Crystal, Case, Functional, Remark, Result
CuAlP₂S₆ monolayer with the CuInP₂S₆ prototype structure, "P↑, relaxed from a polar initial configuration", DFT (LDA), not checked against measurements; another form is lower than the polar one, lattice constant 5.861 Å; thickness between its outer atomic planes 3.19 Å; out-of-plane 2D polarization (positive upward) 5.22 pC/m; electrostatic potential step (vacuum above minus below) 0.590 V
bilayer of SnSSe (Se-Sn-S from the bottom) on GaSe sliding from AbbA BcA to AbbA CaB stacking, "stacking listed bottom to top, anions in uppercase, layers strained to a common in-plane lattice constant", r²SCAN+rVV10, not checked against measurements, lattice constant 3.744 Å; biaxial strain of the GaSe layer -0.19 %; biaxial strain of the SnSSe (Se-Sn-S from the bottom) layer 0.21 %; magnitude of the electrostatic potential step across a lone SnSSe layer on this lattice 0.302 V; change in the electrostatic potential step (vacuum above minus below) 44.6 mV; switchable 2D polarization (half the magnitude of the change in the vertical dipole per area) 0.198 pC/m
a parallel bilayer of GaS sliding from AbbA BccB to AbbA CaaC stacking, "under a vertical pressure of 4 GPa, sites lettered from the bottom, anions in capitals", r²SCAN+rVV10, not checked against measurements, lattice constant (fixed at the lone layer's) 3.576 Å; change in the electrostatic potential step (vacuum above minus below) 56.7 mV; switchable 2D polarization (half the magnitude of the change in the vertical dipole per area) 0.251 pC/m; sliding barrier 41.89 meV per unit cell; sliding barrier per area 3.782 meV/Å²; 2D elastic constant C11 of one layer 97.3 N/m
3-layer stack of α-In2Se3-type Ga2Se3 (fourfold side down) in AbBcA BcCaB CaAbC stacking, "registry given bottom first, anions in caps", r²SCAN+rVV10, -, lattice constant (fixed at the lone layer's) 3.776 Å
PtSSe (Se-Pt-S from the bottom) on PtSe₂ bilayer sliding from AbC AbC to AbC BcA stacking, "stacking listed bottom to top, anions in uppercase, layers strained to a common in-plane lattice constant", optB86b-vdW, not checked against measurements, lattice constant 3.666 Å; change in the electrostatic potential step (vacuum above minus below) -14.3 mV; switchable 2D polarization (half the magnitude of the change in the vertical dipole per area) 0.063 pC/m
5-layer stack of InSe in AbbA CaaC BccB CaaC AbbA stacking, "registry given bottom first, anions in caps", optB86b-vdW, not checked against measurements, lattice constant (fixed at the lone layer's) 4.022 Å; electrostatic potential step (vacuum above minus below) 0.0 mV; out-of-plane 2D polarization (positive upward) 0.000 pC/m
a parallel bilayer of GaSe-type InS on ZrSe2 sliding from AbC AbbA to AbC BccB stacking, "sites lettered from the bottom, anions in capitals, strained to a common lattice", optB86b-vdW, not checked against measurements, lattice constant 3.814 Å; change in the electrostatic potential step (vacuum above minus below) -32.4 mV; switchable 2D polarization (half the magnitude of the change in the vertical dipole per area) 0.143 pC/m
4L GaSe (AbbA/BccB/CbbC/BaaB), "registry given bottom first, anions in caps", optB86b-vdW, not checked against measurements, lattice constant (fixed at the lone layer's) 3.773 Å; electrostatic potential step (vacuum above minus below) -47.6 mV; out-of-plane 2D polarization (positive upward) -0.421 pC/m
a bilayer of WSiGeN4 (N-Si-N-W-N-Ge-N from the bottom) on WSi2N4 sliding from AbBcBbA BcCaCcB to AbBcBbA CaAbAaC stacking, "sites lettered from the bottom, anions in capitals, strained to a common lattice", rev-vdW-DF2, not checked against measurements, lattice constant 2.933 Å; change in the electrostatic potential step (vacuum above minus below) -303.7 mV; switchable 2D polarization (half the magnitude of the change in the vertical dipole per area) 1.345 pC/m; peak interlayer shear stress (out of AbBcBbA BcCaCcB stacking) 493 MPa
bilayer of HfSSe (S-Hf-Se from the bottom) on HfSSe (Se-Hf-S from the bottom) sliding from AcB CbA to AcB AcB stacking, "registry given bottom first, anions in caps", r²SCAN+rVV10, not checked against measurements, lattice constant (fixed at the lone layer's) 3.687 Å; magnitude of the electrostatic potential step across a lone HfSSe layer on this lattice 0.055 V; interlayer binding energy (in AcB AcB stacking) 17.01 meV/Å²; sliding barrier (out of AcB AcB stacking) 24.45 meV per unit cell; sliding barrier per area (out of AcB AcB stacking) 2.077 meV/Å²; sliding barrier (out of AcB CbA stacking) 4.79 meV per unit cell
antiparallel bilayer of H-WTe2 on ZrS2 sliding from AbC AcA to AbC BaB stacking, "stacking listed bottom to top, anions in uppercase, layers strained to a common in-plane lattice constant", DFT (LDA), not checked against measurements, lattice constant 3.534 Å
"two WSSe layers sliding from AbA BcB to AbA CaC stacking, the top one S-W-Se and the bottom one Se-W-S from below", "layers pressed together at 4 GPa, registry given from bottom to top, anions as capital letters", optB86b-vdW, not checked against measurements, lattice constant (fixed at the lone layer's) 3.232 Å; change in the electrostatic potential step (vacuum above minus below) 248.3 mV; switchable 2D polarization (half the magnitude of the change in the vertical dipole per area) 1.099 pC/m; 2D elastic constant C11 of one layer 138.3 N/m; 2D elastic constant C12 of one layer 26.7 N/m
a bilayer of α-In2Se3-type In2Te3 (fourfold side down) on α-In2Se3-type In2Te3 (fourfold side up) sliding from AcBbA BaAcB to AcBbA CbBaC stacking, "sites lettered from the bottom, anions in capitals", optB86b-vdW, not checked against measurements, lattice constant (fixed at the lone layer's) 4.336 Å
bilayer of ZrSSe (S-Zr-Se from the bottom) on ZrSSe (Se-Zr-S from the bottom) sliding from AcB CaB to AcB AbC stacking, "registry given bottom first, anions in caps", DFT (LDA), not checked against measurements, lattice constant (fixed at the lone layer's) 3.657 Å; change in the electrostatic potential step (vacuum above minus below) 62.5 mV; switchable 2D polarization (half the magnitude of the change in the vertical dipole per area) 0.277 pC/m; sliding barrier 10.07 meV per unit cell; sliding barrier per area 0.870 meV/Å²; peak interlayer shear stress 208 MPa
bilayer of SnSSe (Se-Sn-S from the bottom) on SnSSe (S-Sn-Se from the bottom) sliding from AbC AbC to AbC BcA stacking, "registry given bottom first, anions in caps", optB86b-vdW, not checked against measurements, lattice constant (fixed at the lone layer's) 3.751 Å
6-layer stack of BN in Ab Bc Ca Ab Ca Bc stacking, "registry given bottom first, anions in caps", rev-vdW-DF2, not checked against measurements, lattice constant (fixed at the lone layer's) 2.509 Å; electrostatic potential step (vacuum above minus below) 141.8 mV; out-of-plane 2D polarization (positive upward) 1.256 pC/m
antiparallel bilayer of CdI2-type ZnCl2 on PtS2 sliding from AbC AcB to AbC BaC stacking, "stacking listed bottom to top, anions in uppercase, layers strained to a common in-plane lattice constant", optB86b-vdW, not checked against measurements, lattice constant 3.542 Å; change in the electrostatic potential step (vacuum above minus below) -74.1 mV; switchable 2D polarization (half the magnitude of the change in the vertical dipole per area) 0.328 pC/m; peak interlayer shear stress (out of AbC AcB stacking) 300 MPa
bilayer of HfSSe (Se-Hf-S from the bottom) on GaSe sliding from AbbA BcA to AbbA CaB stacking, "stacking listed bottom to top, anions in uppercase, layers strained to a common in-plane lattice constant", r²SCAN+rVV10, not checked against measurements, lattice constant 3.720 Å; biaxial strain of the GaSe layer -0.84 %; biaxial strain of the HfSSe (Se-Hf-S from the bottom) layer 0.89 %; magnitude of the electrostatic potential step across a lone HfSSe layer on this lattice 0.071 V; change in the electrostatic potential step (vacuum above minus below) 82.7 mV; switchable 2D polarization (half the magnitude of the change in the vertical dipole per area) 0.366 pC/m
SnSSe (S-Sn-Se from the bottom) on SnSe₂ bilayer sliding from AbC AbC to AbC BcA stacking, "stacking listed bottom to top, anions in uppercase, layers strained to a common in-plane lattice constant", r²SCAN+rVV10, not checked against measurements, lattice constant 3.774 Å; biaxial strain of the SnSe2 layer -1.08 %; biaxial strain of the SnSSe (S-Sn-Se from the bottom) layer 1.02 %; magnitude of the electrostatic potential step across a lone SnSSe layer on this lattice 0.300 V; change in the electrostatic potential step (vacuum above minus below) 58.0 mV; switchable 2D polarization (half the magnitude of the change in the vertical dipole per area) 0.257 pC/m
a bilayer of α-In2Se3-type In2S3 (fourfold side up) on α-In2Se3-type In2S3 (fourfold side down) sliding from AbBcA BaCcB to AbBcA CbAaC stacking, "at -4% biaxial strain, sites lettered from the bottom, anions in capitals", rev-vdW-DF2, "not checked against measurements; a layer's own planes slip at some shifts, so it may keep its form only by symmetry", lattice constant (fixed at the lone layer's with this strain) 3.735 Å; change in the electrostatic potential step (vacuum above minus below) -25.1 mV; switchable 2D polarization (half the magnitude of the change in the vertical dipole per area) 0.111 pC/m; peak interlayer shear stress 330 MPa
a bilayer of GaSe-type In2SSe (S-In-In-Se from the bottom) sliding from AbbA BaaB to AbbA CbbC stacking, "sites lettered from the bottom, anions in capitals", rev-vdW-DF2, not checked against measurements, lattice constant (fixed at the lone layer's) 3.957 Å; change in the electrostatic potential step (vacuum above minus below) 12.9 mV; switchable 2D polarization (half the magnitude of the change in the vertical dipole per area) 0.057 pC/m
bilayer of boron phosphide on WSSe (Se-W-S from the bottom) sliding from AbA Bc to AbA Ca stacking, "stacking listed bottom to top, anions in uppercase, layers strained to a common in-plane lattice constant", optB86b-vdW, not checked against measurements, lattice constant 3.221 Å
antiparallel bilayer of GaSe-type InS sliding from AbbA BaaB to AbbA CbbC stacking, "registry given bottom first, anions in caps", optB86b-vdW, not checked against measurements, lattice constant (fixed at the lone layer's) 3.868 Å; peak interlayer shear stress (out of AbbA CbbC stacking) 365 MPa
monolayer In₂SeTe₂ in the α-In₂Se₃ structure with atomic sequence Se–In–Te–In–Te from bottom to top, "geometry optimized from a polar guess, CN 4 metal at the bottom and CN 6 metal at the top", DFT (LDA), not checked against measurements; another form is lower than the polar one, lattice constant 4.157 Å